TiNbTa₂N₄ (P3m1, no. 156), +1% biaxial strain in the (0001) plane by DFT-PBE => density of states within about 0.4 eV of the Fermi level 0.318 states/eV per atom